According to r²SCAN+rVV10, a Na interstitial (Na(i)) in ordered GeSe0.75S0.25 [P-1] (alloy with an ordered atomic arrangement) (remark: this charge state isn't settled) has a Bader charge of the Na atom (defect charge -1) of 0.82 e.

At the r²SCAN+rVV10 level, Na at the Hf position (NaHf) in 1T-HfS2 [P-3m1] shows a Bader charge of the Na atom (defect charge +1) of 0.87 e and a Bader charge of the Na atom (defect charge -3) of 0.83 e.